First-principles data

wurtzite ZnO (P63mc), S on O's site next to S on O's site, charge +1, spin 1/2, about Cs symmetry, nucleus: Zn with 3 O at 1.94 to 1.95 Å and 1 S at 2.28 Å, 2.28 Å from the atom with the most spin, mean of 2 alike by r2SCAN on HSE06 geometries (remark: this charge is never the stable one; the isotropic part lacks core polarization) => isotropic ⁶⁷Zn hyperfine coupling a -7.26 MHz, axial ⁶⁷Zn hyperfine coupling b (A∥ = a + 2b) -0.86 MHz